DFT-r2SCAN gives a Ga atom (neighbours O at 1.82, 1.82, 1.87 and 1.87 Å; nearest metal Ga at 2.88 Å; 3.35 Å from the defect) at interstitial H (charge +1; as a hydroxyl; nearest metals Ga at 2.5 Å, Ga at 2.6 Å, In at 2.7 Å, Ga at 3.2 Å and Ga at 3.4 Å) in amorphous InGaO_x (In/Ga = 1/5) (remark: not checked against measurements; a learned potential made the glass; includes a lasting rearrangement of the glass; without the cell's charged background, about 0.2 eV higher per unit of positive charge; with the core hole its sign may differ) a Ga 1s binding energy shift in the initial-state approximation, relative to the Ga mean in the pristine film of 0.19 eV and an initial-state Ga 1s core-level binding energy shift relative to the same atom in the defect-free structure of 0.28 eV.
DFT-r2SCAN predicts that a Ga atom (neighbours O at 1.83, 1.86 and 1.87 Å; H at 1.55 Å; nearest metal Ga at 3.04 Å; 1.55 Å from the defect) at an O vacancy with one H 2.9 Å away (charge -1; as H on metal; the missing O was bonded to 3 Ga; the metals nearest to the vacant site are Ga at 1.3 Å, Ga at 1.6 Å, Ga at 2.6 Å, Ga at 3.5 Å and Ga at 3.5 Å) in amorphous Ga₂O₃ (remark: not checked against measurements; a learned potential made the glass; metals trap two of the electrons; without the cell's charged background, about 0.2 eV higher per unit of positive charge; with the core hole its sign may differ) has a Ga 1s binding energy shift in the initial-state approximation, relative to the Ga mean in the pristine film of 0.20 eV and an initial-state Ga 1s core-level binding energy shift relative to the same atom in the defect-free structure of 0.12 eV.
DFT-r2SCAN predicts that a Ga atom (bonded to 4 O; 3.68 Å from the defect) at interstitial H (charge -1; as a hydroxyl; nearest metals Ga at 2.5 Å, Zn at 2.6 Å, Zn at 2.7 Å, Ga at 2.7 Å and Ga at 3.6 Å) in amorphous Ga-Zn oxide (Ga:Zn = 1:1) (remark: not checked against measurements; a learned potential made the glass; metals trap two of the electrons; includes a lasting rearrangement of the glass; without the cell's charged background, about 0.2 eV higher per unit of positive charge; with the core hole its sign may differ) has a Ga 1s binding energy shift in the initial-state approximation, relative to the Ga mean in the pristine film of 0.47 eV and an initial-state Ga 1s core-level binding energy shift relative to the same atom in the defect-free structure of 0.35 eV.
DFT-r2SCAN gives a Ga atom (bonded to 4 O; 2.58 Å from the defect) at an O vacancy (charge +2; the missing O was bonded to 3 Ga; nearest metals Ga at 2.1 Å, Ga at 2.6 Å, Ga at 2.7 Å, Ga at 2.9 Å and Ga at 3.8 Å) in amorphous GaZnO_x (Ga/Zn = 5/1) (remark: not checked against measurements; a learned potential made the glass; includes a lasting rearrangement of the glass; without the cell's charged background, about 0.2 eV higher per unit of positive charge; with the core hole its sign may differ) a Ga 1s binding energy shift in the initial-state approximation, relative to the Ga mean in the pristine film of 0.87 eV and an initial-state Ga 1s core-level binding energy shift relative to the same atom in the defect-free structure of 0.51 eV.
DFT-r2SCAN predicts that a Ga atom (bonded to 4 O; 3.13 Å from the defect) at an O vacancy holding two H (charge 0; as two H on metals; the missing O was bonded to 2 Ga and 1 Zn; nearest metals Ga at 1.7 Å, Ga at 1.9 Å, Zn at 2.0 Å, Zn at 3.0 Å and Ga at 3.1 Å) in amorphous GaZnO_x (Ga/Zn = 2/1) (remark: not checked against measurements; a learned potential made the glass; with the core hole its sign may differ) has a Ga 1s binding energy shift in the initial-state approximation, relative to the Ga mean in the pristine film of -0.16 eV and an initial-state Ga 1s core-level binding energy shift relative to the same atom in the defect-free structure of 0.04 eV.
DFT-r2SCAN gives a Ga atom (neighbours O at 1.84, 1.85 and 1.85 Å; H at 1.61 Å; nearest metal Ga at 3.08 Å; 1.61 Å from the defect) at an O vacancy holding two H (charge 0; as two H on metals; the missing O was bonded to 1 In and 2 Ga; nearest metals Ga at 1.8 Å, In at 2.2 Å, Ga at 2.4 Å, Ga at 3.4 Å and Ga at 3.8 Å) in amorphous In-Ga-Zn-O (In:Ga:Zn = 2:3:1) (remark: not checked against measurements; a learned potential made the glass; with the core hole its sign may differ) a Ga 1s binding energy shift in the initial-state approximation, relative to the Ga mean in the pristine film of -0.02 eV and an initial-state Ga 1s core-level binding energy shift relative to the same atom in the defect-free structure of 0.20 eV.
DFT-r2SCAN gives a Ga atom (bonded to 4 O; to 5 O without the defect; 2.19 Å from the defect) at an O vacancy holding one H (charge +1; as H on metal; the missing O was bonded to 3 Ga; nearest metals Ga at 1.7 Å, Ga at 1.9 Å, Ga at 2.2 Å, In at 3.2 Å and Ga at 3.7 Å) in amorphous InGaO_x (In/Ga = 1/2) (remark: not checked against measurements; a learned potential made the glass; includes a lasting rearrangement of the glass; without the cell's charged background, about 0.2 eV higher per unit of positive charge; with the core hole its sign may differ) a Ga 1s binding energy shift in the initial-state approximation, relative to the Ga mean in the pristine film of 0.33 eV and an initial-state Ga 1s core-level binding energy shift relative to the same atom in the defect-free structure of 0.46 eV.
DFT-r2SCAN gives a Ga atom (bonded to 5 O; 2.59 Å from the defect) at interstitial H (charge -1; as a hydroxyl; nearest metals Ga at 2.4 Å, Ga at 2.6 Å, Ga at 2.6 Å, In at 2.7 Å and In at 3.4 Å) in amorphous InGaO_x (In/Ga = 1/1) (remark: not checked against measurements; a learned potential made the glass; metals trap two of the electrons, and in HSE06 such forms are almost never as stable as charge +1; without the cell's charged background, about 0.2 eV higher per unit of positive charge; with the core hole its sign may differ) a Ga 1s binding energy shift in the initial-state approximation, relative to the Ga mean in the pristine film of 0.02 eV and an initial-state Ga 1s core-level binding energy shift relative to the same atom in the defect-free structure of -0.09 eV.
DFT-r2SCAN predicts that a Ga atom (bonded to 4 O; 3.13 Å from the defect) at an O vacancy (charge +2; the missing O was bonded to 1 In and 1 Ga; nearest metals In at 2.3 Å, Zn at 2.9 Å, Ga at 3.1 Å, In at 3.2 Å and In at 3.3 Å) in a-InGaZnO₄ cooled at a rate of 3 × 10¹² K/s (remark: not checked against measurements; a learned potential made the glass; includes a lasting rearrangement of the glass; without the cell's charged background, about 0.2 eV higher per unit of positive charge; with the core hole its sign may differ) has a Ga 1s binding energy shift in the initial-state approximation, relative to the Ga mean in the pristine film of 0.24 eV and an initial-state Ga 1s core-level binding energy shift relative to the same atom in the defect-free structure of 0.43 eV.